compound  case  functional  remark  result
a-HfO2 with an OH site density of 6.7 sites/nm²  reaction O-H* + PH2(tBu) → O-PH(tBu)* + H2 (PH2(tBu) = (tert-butyl)phosphine), simulation cell cross-section 1.19 nm²  ωB97M-V//r2SCAN+rVV10  not checked against measurements; one patch of a glass that a learned potential made; other bonds change too  E(separated products) − E(separated reactants) 0.50 eV
dissociation of adsorbed Ru(C2H5) into Ru* and C2H5* on Ru(0001)  -  RPBE//rev-vdW-DF2  this method puts whole depositions too far uphill  reaction energy at infinite separation of the adsorbed species 0.41 eV